At the PBEsol+SOC level, a (111)-oriented surface of Cu3Au-type Pd3Mn (film thickness 4.4 Å) shows a largest spin moment on one atom of 3.998 μB and a largest orbital moment on one atom, in size of 0.015 μB.

According to hybrid DFT (HSE06), substitutional As on the O site (site 4 of 5) in monoclinic Bi2Se3O10 [C2/c] (1 of 20 replaced) (remark: doubtful: the result may have an error that comes from the set-up or the analysis) has a largest spin moment on one atom of 0.197 μB.

According to r²SCAN+D3(BJ), substitutional S on the I site in rhombohedral CaI2 (calcium diiodide) [R-3m] (1 of 24 replaced) (remark: doubtful: differences from other cells or methods may come from unequal k-meshes, smearings or other settings) has a largest spin moment on one atom of 0.679 μB.

At the MS-B86bl level, tetragonal FeNaCs2Br6 [I4/mmm] (remark: not the ground state) shows a largest spin moment on one atom of 3.920 μB.

At the TASK level, tetragonal Tb2Ba3O5Cl2 [I4/mmm] shows a largest spin moment on one atom of 5.825 μB.

According to r²SCAN+rVV10, cubic Cs2RuCl6 (caesium hexachlororuthenate(IV)) [Fm-3m] has a largest spin moment on one atom of 1.407 μB.

At the TASK level, tetragonal PrNaO2 [I4_1/amd] shows a largest spin moment on one atom of 1.866 μB.

According to optB88-vdW, orthorhombic RuCs2F2IBr3 [Fmm2] has a largest spin moment on one atom of 1.473 μB.